[r²SCAN+rVV10] a free-standing (110) film of 8 cation layers cut from polar orthorhombic (Pca21) ZrO2, polar axis c, at -1.5% biaxial strain, bare (remark: not checked against measurements): σ11 for bulk material strained to match the film (axis 1 along the 5.01 Å in-plane cell edge, tension positive) = -6.25 GPa, in-plane stress σ orthogonal to the 5.01 Å cell vector (bulk reference at the same strain, + tensile, − compressive) = -6.83 GPa, bulk shear stress magnitude τ at the same strain (in-plane, along the 5.01 Å cell edge) = 0.02 GPa, longitudinal surface stress along the 5.01 Å edge of the surface cell (negative if compressive) = -2.64 N/m, surface stress perpendicular to the 5.01 Å cell edge (tensile positive) = 0.89 N/m, magnitude of the surface stress fxy (x along the 5.01 Å cell edge) = 0.01 N/m